Calculated properties

r2SCAN+rVV10 predicts that MoOCl4 adsorbed on amorphous SiO2 functionalized with 4.1 Si-CH3 groups per square nanometer (1.45 nm² surface unit cell) (remark: one patch of a glass that a learned potential made; the slab may have a lower form) has a Δμ per cell on adsorption (positive for positive end outward) of -0.12 e Å, an adsorption-energy ZPE correction of 0.02 eV and a molar entropy of adsorption (harmonic) at 250 °C and 1 bar of -170 J/(mol K).